Compound, Space group, System, Functional, Heat of solution of Ge on C's site [eV], Heat of solution of Ge on C's site at saturation [eV], Change of volume by one atom of Ge on C's site [Å³]
rhombohedral Al2Hf5C3, R-3m, single germanium impurity atom, r2SCAN, 1.59, 3.02, 14.2
rhombohedral Al2Ti5C3, R-3m, single germanium impurity atom, r2SCAN, 2.11, 3.52, 13.8
monoclinic Nb5HfC6, C2/m, single germanium impurity atom, r2SCAN, 3.60, 3.60, 12.9